DFT-LDA predicts that TaVPd in P4mm (at 3 GPa) has a mean density of states in a window of roughly ±0.2 eV centred on E$_F$ of 0.898 states/eV per atom.
DFT-LDA predicts that Ru$_6$PtNi$_2$ in P-3m1 (under an applied pressure of 1.5 GPa) has a mean density of states in a window of roughly ±0.2 eV centred on E$_F$ of 1.277 states/eV per atom.
HSE06 hybrid DFT predicts that Ni3Si in Pm-3m (+3.6% shear strain between [110] and [001]) has a mean density of states in a window of roughly ±0.2 eV centred on E$_F$ of 0.333 states/eV per atom, an avg. Fermi velocity v$_F$ of 1.924 10⁵ m/s, a ΔE vs. the undeformed cell of 5.907 meV/atom and a shear stress of 5.014 GPa.
r2SCAN meta-GGA predicts that RePd$_6$Au$_2$ in C2/m ((010) in-plane biaxial strain of -0.5%) has a mean density of states in a window of roughly ±0.2 eV centred on E$_F$ of 1.074 states/eV per atom, a ΔE vs. the undeformed cell of 0.431 meV/atom and a mean in-plane stress σ$_∥$ (positive = tensile) of -0.961 GPa.
rSCAN predicts that Ta2SiSeTe in P3m1 has a mean density of states in a window of roughly ±0.2 eV centred on E$_F$ of 0.254 states/eV per atom.
DFT-LDA gives NbCu$_3$ in Pm-3m (constrained to the NbRu$_3$ lattice) (remark: doubtful) a mean density of states in a window of roughly ±0.2 eV centred on E$_F$ of 1.853 states/eV per atom and a highest spin moment of any atom of 0.000 μ_B.
DFT (PBEsol) gives ScFeSb in P63mc a mean density of states in a window of roughly ±0.2 eV centred on E$_F$ of 0.903 states/eV per atom, a spin polarization near the Fermi level of -45.25 %, a highest spin moment of any atom of 1.511 μ_B, a MAE (positive for easy axis) of 0.108 meV/atom, a magnetocrystalline anisotropy constant K (K > 0 for an easy axis) of 0.980 MJ/m³ and an orbital moment m$_{orb}$ of the most strongly magnetic element of 0.075 μ_B.
r2SCAN meta-GGA gives Hf$_2$MoCoIr$_2$Si$_3$ in Amm2 a mean density of states in a window of roughly ±0.2 eV centred on E$_F$ of 0.301 states/eV per atom, a spin polarization near the Fermi level of -32.27 % and a highest spin moment of any atom of 1.076 μ_B.
r2SCAN meta-GGA predicts that Cu$_2$ZnVS$_4$ in I-42m (constrained to the Cu$_2$ZnSnS$_4$ lattice) has a mean density of states in a window of roughly ±0.2 eV centred on E$_F$ of 0.353 states/eV per atom, a spin polarization near the Fermi level of 96.57 % and a highest spin moment of any atom of 1.415 μ_B.
r2SCAN meta-GGA gives Cr$_4$CoRh in F-43m a mean density of states in a window of roughly ±0.2 eV centred on E$_F$ of 0.737 states/eV per atom, a shear modulus (VRH average) of 119.7 GPa, an isotropic Young's modulus in the Voigt–Reuss–Hill (VRH) scheme of 311.1 GPa, a second-order elastic constant C$_{11}$ of 390.0 GPa, a second-order elastic constant C$_{12}$ of 192.4 GPa and a second-order elastic constant C$_{44}$ of 136.0 GPa.
HSE12s predicts that Nb2W3Ni in C2 (at 8 GPa) has a mean density of states in a window of roughly ±0.2 eV centred on E$_F$ of 0.765 states/eV per atom.
r2SCAN meta-GGA gives Ba6CdAu in I4/mmm a mean density of states in a window of roughly ±0.2 eV centred on E$_F$ of 1.098 states/eV per atom.
rev-vdW-DF2 gives monoclinic HfTaS₂Se₂ in C2/m, #12 a mean density of states in a window of roughly ±0.2 eV centred on E$_F$ of 0.360 states/eV per atom.
SCAN gives Hf2Ru3N5 in I4/mmm (on the lattice of Hf2Ti3N5) a mean density of states in a window of roughly ±0.2 eV centred on E$_F$ of 0.349 states/eV per atom, a spin polarization near the Fermi level of -46.63 % and a highest spin moment of any atom of 1.067 μ_B.
r2SCAN meta-GGA predicts that HfFePtSi2 in I-4m2 (on the lattice of HfFeNiSi2) has a mean density of states in a window of roughly ±0.2 eV centred on E$_F$ of 0.356 states/eV per atom.
HSE12s predicts that W2C in P-31m has a mean density of states in a window of roughly ±0.2 eV centred on E$_F$ of 0.479 states/eV per atom.
MS0 predicts that CePtGa$_2$ in Cmcm (remark: doubtful: the average over energy may be far from the value at the Fermi level itself, and can even change the other way) has a mean density of states in a window of roughly ±0.2 eV centred on E$_F$ of 0.954 states/eV per atom.
PBEsol+SOC gives HfAuCuIn in F-43m a mean density of states in a window of roughly ±0.2 eV centred on E$_F$ of 0.345 states/eV per atom.
DFT (PBEsol) predicts that V$_2$Mn$_2$C$_3$ in C2/m has a mean density of states in a window of roughly ±0.2 eV centred on E$_F$ of 0.690 states/eV per atom, a spin polarization near the Fermi level of -2.56 % and a highest spin moment of any atom of 0.767 μ_B.
r2SCAN+D3(BJ) predicts that MgCdPt$_3$Si in R3m has a mean density of states in a window of roughly ±0.2 eV centred on E$_F$ of 0.198 states/eV per atom.
BEEF-vdW gives UPS in P4/nmm a mean density of states in a window of roughly ±0.2 eV centred on E$_F$ of 1.453 states/eV per atom, a spin polarization near the Fermi level of 84.29 % and a highest spin moment of any atom of 2.331 μ_B. Experiment gives it an ordered moment of 1.6 μB (ZrSiS type, for U).
DFT (PBEsol) gives Pd$_5$Cu in Cmmm a mean density of states in a window of roughly ±0.2 eV centred on E$_F$ of 1.366 states/eV per atom.
HSE06 hybrid DFT predicts that W$_4$Ru$_5$Ag in C2/m has a mean density of states in a window of roughly ±0.2 eV centred on E$_F$ of 0.413 states/eV per atom.
DFT (PBEsol) predicts that RuFe$_2$ZnC in P4/mmm has a mean density of states in a window of roughly ±0.2 eV centred on E$_F$ of 0.670 states/eV per atom, a spin polarization near the Fermi level of -48.67 %, a shear modulus (VRH average) of 115.0 GPa, an isotropic Young's modulus in the Voigt–Reuss–Hill (VRH) scheme of 296.0 GPa, a second-order elastic constant C$_{11}$ of 426.8 GPa and a second-order elastic constant C$_{12}$ of 126.4 GPa.